Computed values

harmonic transition-state theory on optB88-vdW//rev-vdW-DF2 predicts that CH3C(CH3)OH(ads) → CH3C(CH3)O(ads) + H(ads) on the Pt(111) surface (remark: the same calculation in rev-vdW-DF2 missed its lab check on barriers) has a log10(kf/s⁻¹) at 200 °C of 5.5, a log10(kf/s⁻¹) at 300 °C of 6.7, a log10(kf/s⁻¹) at 400 °C of 7.5 and a log10 of the reverse rate constant in s⁻¹ at 300 °C, per site at unit coverages of 5.7.
hybrid DFT (HSE06) gives substitutional F at the O site in amorphous Ga2O3 (for EF at the conduction band minimum and ½F2 and ½O2 reservoirs, at the oxygen site formerly bound to gallium at 1.84, 1.84 and 1.91 Å) (remark: a learned potential made the glass; not checked against measurements; one site in one model; may include the glass's own relaxation; includes a lasting rearrangement of the glass) an energy required to form the defect in charge state +1 of 0.50 eV.
r2SCAN+rVV10 gives an isolated Co adatom at the B-type step (triangular microfacet) on Ni(111) (remark: this method missed its lab check on metal adatoms; the adatom is metastable, as it's lower once it enters or rearranges the surface) an adsorption energy of the adatom attached to the step from the lower terrace, free-atom reference (negative = bound) of -4.376 eV.
r2SCAN+rVV10 predicts that the removal of one surface atom as Zr(g) on initially bare ZrN(100), after adsorbing 14.3 Br per nm² (0.84 nm² cell) (remark: not checked against measurements; a rebuilt layer, which a real surface needn't reach; an upper bound; its electronic state is in doubt; may include the layer's own relaxation) has a minimum removal energy over the sites sampled, any ligands coming from the surface of 14.44 eV.
hybrid DFT (HSE06) predicts that La on Al's site next to Zr on Al's site in α-Al2O3 (space group R-3c) (charge -1, spin 1, about C1 symmetry, nucleus: O with 2 Al at 1.72 to 1.80 Å, 1 Zr at 2.13 Å and 1 La at 2.16 Å, 2.13 Å from the atom with the most spin) has an oxygen-17 hyperfine interaction tensor eigenvalue closest to zero of 0.73 MHz, a ¹⁷O principal hyperfine coupling constant (middle by magnitude) of 2.45 MHz, a largest-magnitude principal value of the ¹⁷O hyperfine tensor of 5.41 MHz and an A_iso^core(¹⁷O) of 0.06 MHz.
DFT (r2SCAN) predicts that an O atom (bonded to 4 In at 2.15 to 2.26 Å) in amorphous In-Ga oxide (In:Ga = 3:1) (defect-free, quenched sample 5) (remark: such values missed their lab check; a learned potential made the glass) has a NQCC C_Q for ¹⁷O of 1.82 MHz and a quadrupolar asymmetry of 0.89.
r2SCAN ΔSCF on r2SCAN+rVV10 geometries predicts that an N atom (in C9H17N2Zr; bonded to 2 C and Zr; accepting an H bond from O; one of 2 alike) of the adsorbed product of the step O-H* + ZrCp(NMe2)3 → O-Zr(C5H5)(NMe2)2* + HNMe2 on hydroxylated hexagonal La2O3(0001) (10.0 OH/nm²) (surface coverage 0.83 nm⁻²) (remark: not checked against measurements; one of several forms of this termination; the surface is metastable, as it has a lower form; the product may have lower forms) has an initial-state part of the N 1s shift (relative to N bonded to 2 C and Zr in gaseous ZrCp(NMe2)3, a mean over 3 such atoms) of -0.90 eV.
r2SCAN+rVV10 predicts that the band of the O-H stretch of weakly hydrogen-bonded OH bonded to Si (the higher in wavenumber of 2 such; 3 modes per cell) at the reacting site before the step O-HfCl3* + Me2NNH2 → O-HfCl2(NHNMe2)* + HCl (earlier: HfCl4 binds at O-H and loses Cl as HCl) on α-cristobalite SiO2(101) with a single-silanol density of 4.9 nm⁻² (1.6 nm² surface cell) (remark: such values missed their lab check in r2SCAN+rVV10; rough for a hydrogen-bonded group) has an anharmonic frequency (Morse estimate) of 3581 cm^-1.
DFT (r2SCAN) gives a Zn atom (with a share of the trapped electrons; neighbours O at 1.98, 2.00 and 2.12 Å; nearest metal Ga at 2.47 Å; 1.71 Å from the defect) at an O vacancy (charge 0; the missing O was bonded to 1 In, 2 Ga and 1 Zn; nearest metals Ga at 1.5 Å, Zn at 1.7 Å, Ga at 2.3 Å, In at 2.3 Å and Ga at 3.5 Å) in In-Ga-Zn oxide (amorphous, 1:4:1 metal atomic ratio) (remark: not checked against measurements; a learned potential made the glass; with the core hole its sign may differ) a Zn 1s BE shift (initial state only) vs. mean Zn BE of the defect-free film of 0.27 eV and a Zn 1s binding energy shift in the initial-state approximation, relative to the same atom without the defect of 0.60 eV.
harmonic transition-state theory on r2SCAN+rVV10//rev-vdW-DF2 gives the reaction Ir(C2H4)2(acac)* → Ir(C2H4)2* + acac* on Ir(211) precovered with 7.7 NH per nm² (1.82 nm² cell, acac: acetylacetonate) (remark: the same calculation in rev-vdW-DF2 missed its lab check on clean surfaces' barriers; the barrier may be far too high, as the path may not begin at the reactant's lowest pose; DFT didn't follow the whole path; may be too fast, as any rise to the separated fragments isn't counted) a log10(kf/s⁻¹) at 200 °C of 4.0, a log10(kf/s⁻¹) at 300 °C of 5.2, a log10(kf/s⁻¹) at 400 °C of 6.1 and a log10 of the unblocked reaction probability per gas-surface encounter at 300 °C (no blocking by the layer) of 0.0.
DFT (r2SCAN) gives Ba on Hf's site next to interstitial F in monoclinic HfO2 (space group P21/c) (charge -1, on the O site with 3 Hf at 2.04 to 2.14 Å) (remark: such values missed their lab check) an O 1s binding energy shift relative to defect-free bulk in the initial-state approximation (single atom 3.5 Å from the defect centre) of -0.16 eV, an O 1s binding energy shift relative to defect-free bulk in the initial-state approximation (single atom 3.6 Å from the defect centre) of -0.07 eV, an initial-state O 1s BE shift vs. the perfect crystal (avg. of 2 atoms, 3.9 Å from defect center) of -0.66 eV and an O 1s binding energy shift relative to defect-free bulk in the initial-state approximation (single atom 4.0 Å from the defect centre) of -0.21 eV.
LAK on r2SCAN geometries gives an O atom (bonded to 1 In, 1 Ga and 2 Zn; 3.44 Å from the defect) at an O vacancy (charge 0; the missing O was bonded to 3 In and 1 Ga; nearest metals In at 1.9 Å, In at 2.1 Å, In at 2.3 Å, Ga at 2.9 Å and Zn at 3.3 Å) in In-Ga-Zn oxide (amorphous, 3:1:2 metal atomic ratio) (remark: such values missed their lab check; a learned potential made the glass) a NQCC C_Q for ¹⁷O of -3.34 MHz.
binary-encounter-Bethe (BEB) theory on G0W0 levels//ωB97X-D3(BJ) gives gaseous IrI4 (name: iridium tetraiodide) (remark: not checked against measurements) an electron-impact total ionization cross section (TICS) at 10 eV of 1.02 Å², an electron-impact total ionization cross section (TICS) at 12 eV of 3.99 Å², an electron-impact total ionization cross section (TICS) at 15 eV of 9.54 Å², an electron-impact total ionization cross section (TICS) at 20 eV of 16.6 Å², an electron-impact total ionization cross section (TICS) at 30 eV of 24.6 Å² and an electron-impact total ionization cross section (TICS) at 50 eV of 28.9 Å².
DD-r2SCAN gives interstitial As (As_{i}) in gallium monoarsenide (net magnetization 0 μB (q = +1), 1 μB (q = 0), metastable geometry for q = 0) (remark: such values missed their lab check) a vertical photoionization energy for electron emission from charge state 0 of 1.12 eV and a vertical emission energy for radiative capture of a hole by the defect in charge state 0 of 0.23 eV.
hybrid DFT (HSE06) predicts that Bi on Si's site next to Te on Si's site in diamond cubic Si (space group Fd-3m) (charge 0, spin 1/2, about C3v symmetry, nucleus: Si with 4 Si at 2.35 to 2.36 Å, 3.87 Å from the atom with the most spin, mean of 3 alike) (remark: probably depends on the cell's size; the isotropic part lacks core polarization) has an isotropic HFCC of ²⁹Si of -7.81 MHz and a ²⁹Si anisotropic HFCC A_aniso (A∥ = A_iso + 2A_aniso) of -0.82 MHz.
rev-vdW-DF2//r2SCAN+rVV10 predicts that the removal of one surface atom as GeF(g) on OH/H-terminated Ge(100)-(2×1), one OH and one H per dimer with the OH all on one side of the row, with 1.6 OH per nm² replaced by F (1.28 nm² supercell) (remark: not checked against measurements; an upper bound) has a minimum removal energy over the sites sampled, any ligands coming from the surface of 4.18 eV.
r2SCAN+rVV10 gives one H2O molecule in amorphous Y2Si2O7 (at one cell's bottleneck, centred 1.05 Å from the nearest atom of the undisturbed glass, closest contact H to O 1.55 Å) (remark: not checked against measurements; a learned potential made the glass; bonds of the glass change; for the intact gas, which may also react with the glass; what the saddle joins is unconfirmed; the barrier is only a lower bound for its path; a lower path may be missing) a bottleneck energy of the easiest permeation path through the glass, relative to the permeant in vacuum of 1.22 eV, a diffusion barrier (highest point on the lowest-barrier path through the glass, relative to the lowest-energy site) of 2.33 eV and a zero-point contribution to the permeation barrier of 0.12 eV.
transition-state theory on r2SCAN+rVV10 predicts that the reaction Si-C + H2 → Si-H + H-C of one molecule with one Si-C bond in hydrogenated amorphous SiCN with 21 atomic percent hydrogen (simulated as Si46N32C26H28) (one bond chosen as representative, 1.91 Å long, coordination 2 N + 2 C at the attacked Si and 1 H + 3 Si at the leaving C, angles to the bond at that C 97°, 112°, 127°) (remark: not checked against measurements; the glass is a bond-switching model; other bonds change too; this glass's gap and easiest reactions may be those of defects; no tunnelling or back reaction) has a log10 rate coefficient (s⁻¹, molecule already at the bond, 400 °C) of -10.4, a reaction rate per bond at 400 °C in equilibrium with a gas reservoir at 1 bar (log10 of the value in s⁻¹) of -14.2, a log10 rate coefficient (s⁻¹, molecule already at the bond, 900 °C) of -1.8 and a reaction rate per bond at 900 °C in equilibrium with a gas reservoir at 1 bar (log10 of the value in s⁻¹) of -5.4.
DFT (r2SCAN) gives Ar impurity at the Σ9 (114)[1-10] symmetric tilt grain boundary in body-centered cubic Mo (one segregated atom for every 0.84 nm² of boundary) (remark: not checked against measurements) a segregation energy to the free surface, referenced to a substitutional solute in bulk Mo, without solute migration to another surface site after cleavage (negative favours segregation) of -7.73 eV.
RPBE predicts that cubic copper (space group Fm-3m, No. 225) (fully relaxed (001)[110] shear deformation) (remark: past the first instability in r2SCAN) has a shear stress based on instantaneous area at a shear strain γ of 14% of 7.25 GPa.
rev-vdW-DF2 gives cyclo[C(CH2)CCHCHCH] adsorbed on Si-terminated PtSi(011) (axes b < a < c) precovered with 15.8 Si per nm² (supercell area of 1.58 nm²) (remark: the surface itself rearranges; the search may have missed a lower arrangement of the layer) a shortest C-Si distance (adsorbate C, surface Si) of 1.86 Å and a maximum C-C bond length within the adsorbate of 1.51 Å.
optB88-vdW//rev-vdW-DF2 gives the elementary step SiHCl3* → SiHCl2* + Cl* on RuSi(110) (CsCl structure, Ru/Si termination) precovered with 14.4 Si nm⁻² (supercell area of 0.97 nm²) (remark: the same calculation in rev-vdW-DF2 missed its lab check on clean surfaces' barriers; the surface itself rearranges; it binds differently on the clean surface; the clean surface's value is doubtful) a change in transition-state energy from the clean surface, with both energies relative to the gas of -0.03 eV.
PBEsol ΔSCF on r2SCAN+rVV10 geometries predicts that a surface Ti atom (bonded to 6 O; 1.4 Å below the adsorbate-free surface's top heavy atom; one of 2 alike) beside intact adsorbed HfF4 on hydroxylated anatase TiO2(001) slab with 4.7 terminally bound OH per nm² of surface (surface coverage 0.78 nm⁻²) (remark: its lab check passed, but had no case like this; the real surface's full reconstruction is left out; less sure for a transition metal in a compound) has a binding energy offset of the titanium 2p3/2 photoemission peak from the substrate's own peak of -0.06 eV.
hybrid DFT (HSE06) gives S at a substitutional site (S_{C}) in cubic diamond (carbon) (charge +1, spin 1/2, about C3v symmetry, nucleus: C with 3 C at 1.52 to 1.54 Å and 1 S at 1.69 Å, 1.69 Å from the atom with the most spin, mean of 3 alike) an isotropic ¹³C hyperfine coupling constant of 54.7 MHz, a dipolar part of the ¹³C hyperfine interaction, (A∥ − A_iso)/2 of 5.24 MHz, a net unpaired spin inside the atomic Voronoi polyhedron of 0.053 electrons, an integrated s spin density inside the atomic PAW sphere of 0.007 electrons and a p-projected spin magnetization within the atom's PAW sphere of 0.019 electrons.
RPBE//rev-vdW-DF2 gives SiH2I adsorbed on Si-terminated Mo3Si(110) precovered with 7.4 Br per nm² (1.35 nm² cell) (remark: the same calculation in rev-vdW-DF2 missed its lab check on clean surfaces; the layer rearranges into a higher form than its reference, and a lower one may exist) a formation energy relative to SiH4(g), HI(g) and H2(g) of 0.77 eV.
DFT (r2SCAN) gives a Ga atom (bonded to 5 O; 3.99 Å from the defect) at an O vacancy holding one H (charge -1; as H on metal; the missing O was bonded to 2 Ga and 1 Zn; nearest metals Ga at 1.6 Å, Ga at 1.6 Å, Zn at 2.3 Å, Ga at 2.9 Å and Ga at 3.1 Å) in amorphous Ga-Zn mixed oxide with a molar Ga-to-Zn ratio of 5:1 (remark: such values missed their lab check; a learned potential made the glass; metals trap two of the electrons) a ⁷¹Ga quadrupole coupling C_Q (eQV_zz/h) of -8.9 MHz and a quadrupolar asymmetry of 0.62.
r2SCAN+rVV10 predicts that the reaction Si-C + H2S → Si-SH + H-C of one molecule with one Si-C bond in amorphous Si42C10O64 cell representing H-free SiOC with 9 at.% C (scission of one typical 1.93 Å bond, first shell of attacked Si: 2 O + 2 C, of departing C: 4 Si, Si–C–Si angles involving this bond 108°, 111° and 127°) (remark: this method missed its lab check on reaction energies; the glass is a bond-switching model) has a product-state energy with the free molecule plus empty glass as the zero of energy (negative = more stable) of 0.58 eV.
optB86b-vdW on r2SCAN geometries predicts that Ca migration by the vacancy mechanism in TaN (space group P-62m) (on Ta's site, paired with a vacancy of Ta) (remark: not checked against measurements; may not be converged with the cell's size) has an impurity–vacancy binding energy (positive if attractive) of -0.45 eV.
PBEsol on HSE06 geometries predicts that a substitutional Sr impurity at the Zr site neighboring an O vacancy (Sr_{Zr}–V_{O}) in m-zirconium(IV) oxide (charge -1, spin 1/2, on the O site with 3 Zr at a mean 2.09 Å, about C1 symmetry, nucleus: O with 4 Zr at 2.17 to 2.30 Å, 2.18 Å from the atom with the most spin) has an a_iso(¹⁷O) of -23.3 MHz, an anisotropic ¹⁷O hyperfine coupling constant b (A∥ = a + 2b) of -2.07 MHz, a CQ(¹⁷O) of -0.94 MHz and a net unpaired spin inside the atomic Voronoi polyhedron of 0.018 electrons.
optB88-vdW//rev-vdW-DF2 predicts that Ni(CH2CHCH2)2(g) + 2 SiH3CH3(g) → NiSi2(s) + 3 C2H4(g) + C2H2(g) + 4 H2(g) (remark: this method missed its lab check, putting depositions too far uphill) has a ΔE_rxn (electronic) of 2.51 eV, a ΔrG at 200 °C, pi = 1 bar for every gas of -0.93 eV, a ΔrG at 300 °C, pi = 1 bar for every gas of -1.55 eV and a ΔrG at 400 °C, pi = 1 bar for every gas of -2.18 eV.
r2SCAN ΔSCF on r2SCAN+rVV10 geometries gives an N atom (in NH; bonded to H, and to N of the surface; accepting an H bond from N) of reacted atomic N (turned into NH (with H from the slab, on N)) on β-Si3N4(0001) surface with 6.0 NH2 and 6.0 NH groups per nm² (surface coverage 0.67 nm⁻²) (remark: its lab check passed, but had no case like this; other products may be lower; less sure, as electrons probably drifted into a level that the hole pulls down; about the mean of a spin-split line) an EB(N 1s) (adsorbate-free surface E_vac = 0, calibrated to one experimental line) of 402.55 eV, a binding energy offset of the nitrogen 1s photoemission peak from the substrate's own peak of 2.13 eV and a final-state (screening) contribution to the N 1s binding energy shift from the substrate line of 0.32 eV.
HSE06-D3(BJ)//r2SCAN+rVV10 gives the ligand transfer F* + AlCl(CH3)2 → CH3* + AlFCl(CH3), which hands CH3 to a top In atom (originally bonded to 3 O and 3 F; already with 2 CH3 in place of as many F; already 2.7 Å from its original site) on fluorinated In2O3(111) surface of the bixbyite phase at a F coverage of 3.4 nm⁻² (1.78 nm² supercell) (remark: r2SCAN+rVV10 missed its lab check on barriers; other bonds change too; the barrier may be largely the molecule's release from another site) a barrier for the reverse step, starting from the adsorbed products of 1.36 eV.